First-principles data

Within DFT-r2SCAN, CsAgCrO4 [P1] is found to have a mass density of 4.31 g/cm³, an energy above the lowest-energy combination of other phases of 35 meV per atom and a cohesive energy per atom of 4.26 eV per atom.
Within DFT-r2SCAN, trigonal Eu2MgH6 [P-3m1] is found to have a mass density of 5.44 g/cm³, an energy above the lowest-energy combination of other phases of 7 meV per atom and a cohesive energy per atom of 2.78 eV per atom.